cubic LiCNi3 (space group No. 221), constrained to the MgCNi3 lattice by GGA-PBE → average nearest-neighbor distance 2.068 Å, average distance from the Li site to its 12 nearest neighbors 2.700 Å
rhombohedral Bi2Ni2TiSr (space group No. 160), (0001) biaxial strain, ε∥ = +1.6%, ε⊥ = 0 by GGA-PBEsol → average nearest-neighbor distance 2.580 Å, minimum first-shell coordination distance d_min of Ti 2.270 Å, maximum distance from Ti to its first-shell neighbors 2.270 Å
monoclinic Li3Fe3Se4 (space group No. 8), (001) biaxial strain, ε∥ = -4.5%, ε⊥ = 0 by GGA-PBEsol → average nearest-neighbor distance 2.341 Å, minimum first-shell coordination distance d_min of Fe 2.299 Å, maximum distance from Fe to its first-shell neighbors 2.365 Å
tetragonal ordered Mg0.5Cd0.5O (space group No. 99), constrained to the MgGeO2 lattice by rev-vdW-DF2 → average nearest-neighbor distance 1.999 Å, average distance from the Cd site to its 4 nearest neighbors 2.207 Å
CdCr2Se4 (space group Fd-3m), on the lattice of ZnCr2Se4 by GGA-PBE → average nearest-neighbor distance 2.510 Å, average distance from the Cd site to its 4 nearest neighbors 2.565 Å
tetragonal Mg4NAsCl2 (space group No. 119), constrained to the Mg4NPCl2 lattice by GGA-PBEsol → average nearest-neighbor distance 2.330 Å, average distance from the As site to its 6 nearest neighbors 2.587 Å
cobalt chloride, atomically thin sheet, uniaxially strained in-plane by +2%, normal to a shortest lattice vector by GGA-PBE → average nearest-neighbor distance 2.437 Å, thickness d from the bottommost to the topmost atom 2.635 Å, minimum first-shell coordination distance d_min of Cl 2.437 Å, maximum distance from Cl to its first-shell neighbors 2.469 Å, lateral strain ε_lat (in-plane) -0.724 %
rhombohedral aluminum sulfide (space group No. 148), constrained to the Cr2S3 lattice by GGA-PBE → average nearest-neighbor distance 2.357 Å, average distance from the Al site to its 6 nearest neighbors 2.390 Å